Calculated properties

hafnium titanium iron antimonide HfTi3Fe4Sb4 (space group P-43m), partner: sapphire(0001) by r2SCAN → work of adhesion to sapphire(0001) by r2SCAN 2.28 J/m²
intermetallic ScHfIrZn (space group F-43m), partner: sapphire(0001) by r2SCAN → work of adhesion to sapphire(0001) by r2SCAN 3.14 J/m²
tantalum molybdenum nickel boride Ta3MoNi2B4 (space group Pmm2), partner: sapphire(0001) by r2SCAN → work of adhesion to sapphire(0001) by r2SCAN 3.36 J/m², wetting ratio with sapphire(0001) by r2SCAN 0.40
iron antimonide FeSb2 (space group Pnnm) by r2SCAN → work of adhesion to sapphire(0001) by r2SCAN 0.33 J/m²